Calculated properties

When YCuTe2 in No. 156 (temperature: 900, bands: hse06, doping: 19) is calculated with Boltzmann transport at a constant relaxation time (r2SCAN's bands fitted to HSE06's, without spin-orbit coupling), the Seebeck coefficient with 10¹⁹ holes per cm³ at 900 K from the bands alone is 430 μV/K, the conductivity mass with 10¹⁹ holes per cm³ at 900 K is 0.44 mₑ, the complexity factor with 10¹⁹ holes per cm³ at 900 K is 3.1, the peak power factor with holes at 900 K for 10 fs is 47.0 μW/(cm K²), the peak power factor with holes at 900 K for 10 fs along the best axis is 52.7 μW/(cm K²) and the ratio of the best axis's peak power factor with holes at 900 K to the worst axis's at that doping is 1.4.
We ran Boltzmann transport at a constant relaxation time (r2SCAN's bands fitted to HSE06's, with spin-orbit coupling) on Ag3AuIn2Ga2Te8 in No. 81 (temperature: 900, bands: hse06, doping: 19) and found that its Seebeck coefficient with 10¹⁹ holes per cm³ at 900 K from the bands alone is 397 μV/K, its conductivity mass with 10¹⁹ holes per cm³ at 900 K is 0.56 mₑ, its complexity factor with 10¹⁹ holes per cm³ at 900 K is 1.5, its peak power factor with holes at 900 K for 10 fs is 24.3 μW/(cm K²), its peak power factor with holes at 900 K for 10 fs along the best axis is 27.0 μW/(cm K²) and its ratio of the best axis's peak power factor with holes at 900 K to the worst axis's at that doping is 1.4.
We ran Boltzmann transport at a constant relaxation time (r2SCAN's bands fitted to HSE06's, with spin-orbit coupling) on ScGeSbTe4 in No. 62 (temperature: 900, bands: hse06, doping: 19) and found that its Seebeck coefficient with 10¹⁹ holes per cm³ at 900 K from the bands alone is 285 μV/K, its conductivity mass with 10¹⁹ holes per cm³ at 900 K is 0.35 mₑ, its complexity factor with 10¹⁹ holes per cm³ at 900 K is 2.1, its peak power factor with holes at 900 K for 10 fs is 24.5 μW/(cm K²), its peak power factor with holes at 900 K for 10 fs along the best axis is 49.2 μW/(cm K²) and its ratio of the best axis's peak power factor with holes at 900 K to the worst axis's at that doping is 7.2.
We ran Boltzmann transport at a constant relaxation time (r2SCAN's bands fitted to HSE06's, with spin-orbit coupling) on SiC in No. 166 (temperature: 900, bands: hse06, doping: 19) and found that its Seebeck coefficient with 10¹⁹ holes per cm³ at 900 K from the bands alone is 384 μV/K, its conductivity mass with 10¹⁹ holes per cm³ at 900 K is 0.35 mₑ, its complexity factor with 10¹⁹ holes per cm³ at 900 K is 2.5, its peak power factor with holes at 900 K for 10 fs is 32.9 μW/(cm K²), its peak power factor with holes at 900 K for 10 fs along the best axis is 34.0 μW/(cm K²) and its ratio of the best axis's peak power factor with holes at 900 K to the worst axis's at that doping is 1.1.
We ran Boltzmann transport at a constant relaxation time (r2SCAN's bands fitted to HSE06's, with spin-orbit coupling) on Na6LaSb3 in R-3m (temperature: 900, bands: hse06, doping: 19) and found that its Seebeck coefficient with 10¹⁹ holes per cm³ at 900 K from the bands alone is 454 μV/K, its conductivity mass with 10¹⁹ holes per cm³ at 900 K is 0.83 mₑ, its complexity factor with 10¹⁹ holes per cm³ at 900 K is 1.8, its peak power factor with holes at 900 K for 10 fs is 30.5 μW/(cm K²), its peak power factor with holes at 900 K for 10 fs along the best axis is 40.1 μW/(cm K²) and its ratio of the best axis's peak power factor with holes at 900 K to the worst axis's at that doping is 3.4.
When CdAs2 in I4122 (temperature: 900, bands: hse06, doping: 19) is calculated with Boltzmann transport at a constant relaxation time (r2SCAN's bands fitted to HSE06's, with spin-orbit coupling), the Seebeck coefficient with 10¹⁹ holes per cm³ at 900 K from the bands alone is 482 μV/K, the conductivity mass with 10¹⁹ holes per cm³ at 900 K is 0.67 mₑ, the complexity factor with 10¹⁹ holes per cm³ at 900 K is 3.1, the peak power factor with holes at 900 K for 10 fs is 51.6 μW/(cm K²), the peak power factor with holes at 900 K for 10 fs along the best axis is 68.1 μW/(cm K²) and the ratio of the best axis's peak power factor with holes at 900 K to the worst axis's at that doping is 1.6.